Simulation summary

With PET-OMAD-S (machine-learned potential), we obtain for GaLiS$_2$ (P2$_1$) (+1.2% [100] uniaxial strain) a total energy per atom referenced to zero strain of 0.515 meV per atom and an axial stress under uniaxial loading (tensile positive) of 0.686 GPa.
Calculations on RuCoNiSi6 (Imm2) with PBEsol yield an E$_{form}$ of -0.48 eV atom⁻¹.
Calculations on SnSiO$_4$ (P$\bar{3}$m1) (in the GeSiO$_4$ lattice) with HSE06 yield a calculated bandgap of 4.85 eV.
With PBE, we obtain for ZrHfSiGeO$_8$ (I$\bar{4}$m2) (+1.2% isotropic strain within the (001) plane) a unit cell dimension a of 6.795 angstrom, a lattice constant c of 6.118 angstrom, a density of 5.860 g/cm³, an average nearest-neighbour interatomic distance of 1.783 angstrom, a distance from oxygen to the closest atom in its first coordination shell of 1.650 angstrom and a d$_{max}$ from O to its first coordination shell of 1.760 angstrom.